DFT results

| Formula | System | Functional | Remark | C_Q(⁷¹Ga) [MHz] |
|---|---|---|---|---|
| low-density a-InGaZnO4 (ρ = 5.53 g/cm³) | Ga atom (bonded to 4 O; 2.94 Å from the defect) at interstitial H (charge -1; as H on metal; nearest metals In at 1.7 Å, Ga at 2.9 Å, In at 2.9 Å, Ga at 3.4 Å and Ga at 3.5 Å) | HSE06 on r2SCAN geometries | such values missed their lab check; a learned potential made the glass; usually not the lowest form at this charge; includes a lasting rearrangement of the glass | 18.3 |